Computed values

According to r²SCAN, Hg (Cmmm) has a unscreened plasma energy of free electrons of 7.37 eV, a least unscreened plasma energy over polarisations of 6.95 eV, a lowest plasmon of 1.77 eV, an interband onset of 1.93 eV, a width of clear window above plasmon of 0.16 eV and a sunlight absorbed by an opaque piece of 32 %.
At the r²SCAN level, MgHfPd (P4/nmm) shows a unscreened plasma energy of free electrons of 5.15 eV, a least unscreened plasma energy over polarisations of 4.36 eV, a lowest plasmon of 12.20 eV, a sunlight absorbed by an opaque piece of 41 %, a daylight through a 10 nm film of 20 % and a width of hyperbolic range of 0.00 eV.
At the r²SCAN level, Ga4 Mg1 Pt2 Sr1 (Amm2) shows a unscreened plasma energy of free electrons of 4.60 eV, a least unscreened plasma energy over polarisations of 3.99 eV, a lowest plasmon of 13.94 eV, a plasmonic quality −ε1/ε2 at 633 nm of 0.42, a sunlight absorbed by an opaque piece of 37 % and a daylight through a 10 nm film of 26 %.
According to r²SCAN, Sr2Ag3Zn4Al (P-4m2) has a unscreened plasma energy of free electrons of 5.03 eV, a least unscreened plasma energy over polarisations of 4.02 eV, a lowest plasmon of 10.07 eV, a plasmonic quality −ε1/ε2 at 633 nm of 1.2, a sunlight absorbed by an opaque piece of 25 % and a daylight through a 10 nm film of 34 %.
According to r²SCAN, Sr3Ca2Pd2 (C2/m) has a unscreened plasma energy of free electrons of 2.36 eV, a least unscreened plasma energy over polarisations of 1.92 eV, a lowest plasmon of 6.19 eV, a plasmonic quality −ε1/ε2 at 633 nm of 1.1, a sunlight absorbed by an opaque piece of 37 % and a daylight through a 10 nm film of 54 %.
At the r²SCAN level, YZnGa (P-6m2) shows a unscreened plasma energy of free electrons of 5.20 eV, a least unscreened plasma energy over polarisations of 4.74 eV, a lowest plasmon of 14.03 eV, a plasmonic quality −ε1/ε2 at 633 nm of 0.34, a sunlight absorbed by an opaque piece of 45 % and a daylight through a 10 nm film of 40 %.
At the r2SCAN+rVV10 level, Au4 Sb2 Sr3 (C2/m) shows a unscreened plasma energy of free electrons of 3.30 eV, a least unscreened plasma energy over polarisations of 0.63 eV, a lowest plasmon of 11.28 eV, a sunlight absorbed by an opaque piece of 53 %, a daylight through a 10 nm film of 23 % and a width of hyperbolic range of 0.51 eV.
At the r²SCAN level, Sc6Si5 (Ibam) shows a unscreened plasma energy of free electrons of 1.61 eV, a least unscreened plasma energy over polarisations of 1.21 eV, a lowest plasmon of 15.79 eV, a sunlight absorbed by an opaque piece of 48 %, a daylight through a 10 nm film of 24 % and a width of hyperbolic range of 0.00 eV.
At the r²SCAN level, Hf4PdC2 (Cmcm) shows a unscreened plasma energy of free electrons of 3.36 eV, a least unscreened plasma energy over polarisations of 1.84 eV, a lowest plasmon of 16.43 eV, a plasmonic quality −ε1/ε2 at 633 nm of 0.08, a sunlight absorbed by an opaque piece of 47 % and a daylight through a 10 nm film of 37 %.
According to r²SCAN, Ca2 Ga1 Ge4 Pd3 (P-4m2) has a unscreened plasma energy of free electrons of 5.03 eV, a least unscreened plasma energy over polarisations of 3.81 eV, a lowest plasmon of 13.87 eV, a plasmonic quality −ε1/ε2 at 633 nm of 0.53, a sunlight absorbed by an opaque piece of 38 % and a daylight through a 10 nm film of 39 %.
At the r²SCAN level, Al11 La1 Ni1 (C2/m) shows a unscreened plasma energy of free electrons of 5.91 eV, a least unscreened plasma energy over polarisations of 4.93 eV, a lowest plasmon of 14.94 eV, a plasmonic quality −ε1/ε2 at 633 nm of 0.90, a sunlight absorbed by an opaque piece of 21 % and a daylight through a 10 nm film of 13 %.
At the r2SCAN+rVV10 level, Bi1 Sn2 Te3 (Immm) shows a unscreened plasma energy of free electrons of 5.16 eV, a least unscreened plasma energy over polarisations of 3.75 eV, a lowest plasmon of 14.89 eV, a plasmonic quality −ε1/ε2 at 633 nm of 0.78, a sunlight absorbed by an opaque piece of 27 % and a daylight through a 10 nm film of 13 %.
According to r²SCAN, La2IrPdZn (P4/nmm) has a unscreened plasma energy of free electrons of 3.37 eV, a least unscreened plasma energy over polarisations of 2.02 eV, a lowest plasmon of 11.30 eV, a plasmonic quality −ε1/ε2 at 633 nm of 0.17, a sunlight absorbed by an opaque piece of 43 % and a daylight through a 10 nm film of 26 %.
At the r2SCAN+rVV10 level, ordered La3AsSe0.5S1.5 (C2/m) shows a unscreened plasma energy of free electrons of 3.82 eV, a least unscreened plasma energy over polarisations of 3.66 eV, a lowest plasmon of 1.72 eV, a width of clear window above plasmon of 0.00 eV, a sunlight absorbed by an opaque piece of 52 % and a daylight through a 10 nm film of 74 %.
According to r²SCAN, Zr3RhN (Cmcm) has a unscreened plasma energy of free electrons of 3.19 eV, a least unscreened plasma energy over polarisations of 2.79 eV, a lowest plasmon of 14.27 eV, a plasmonic quality −ε1/ε2 at 633 nm of 0.15, a sunlight absorbed by an opaque piece of 44 % and a daylight through a 10 nm film of 28 %.
At the r²SCAN level, Cu1 Rh8 Y3 (R3m) shows a unscreened plasma energy of free electrons of 4.07 eV, a least unscreened plasma energy over polarisations of 3.80 eV, a lowest plasmon of 10.06 eV, a plasmonic quality −ε1/ε2 at 633 nm of 0.40, a sunlight absorbed by an opaque piece of 32 % and a daylight through a 10 nm film of 18 %.